Calculated properties

amorphous InGaZnO$_{4}$ generated with a cooling rate of 3 K/ps, O atom (bonded to 3 In and 1 Ga at 1.99 to 2.23 Å), defect-free, quenched sample 6 / HSE06 on r²SCAN geometries (remark: such values missed their lab check; a learned potential made the glass) / quadrupole coupling C_Q of ¹⁷O 2.61 MHz